DFT results

Within r2SCAN, PtSn4 intermetallic (space group Ccce) is found to have a net magnetic moment μ of 0.00 μB per atom.

Mg3Rh4Cd intermetallic (space group R-3m) was studied in r2SCAN, where its D_calc equals 8.17 g cm⁻³, its signed distance to the hull of all other phases (positive above) equals 17 meV atom⁻¹, its atomization energy per atom equals 3.87 eV atom⁻¹ and its electronic DOS g(EF) equals 0.49 per eV per atom.

Within r²SCAN+rVV10, CaCuN (calcium copper nitride) (space group P42/mmc) is found to have a theoretical band-gap energy of 0.45 eV.

MgZn4Te5 (magnesium zinc telluride) (space group I-4) was studied in HSEsol, where its net magnetic moment μ equals 0.00 μB per atom.